Calculated properties

crystal; symmetry; system; functional; remark; result
CaIrO3-type MgGeO3; -; Ge-site Sb; r2SCAN with HSE06 band edges; further charges may be stable; "N_unpaired (q = +1) 0.00; N_unpaired (q = 0) 1"
AgSnO(PO4); C2/c; O-site C, Wyckoff site 8f, x = 0.18, y = 0.42, z = 0.9; r2SCAN with HSE06 band edges; -; "N_unpaired (q = +1) 1; N_unpaired (q = 0) 2; N_unpaired (q = -1) 1; N_unpaired (q = -2) 0.00"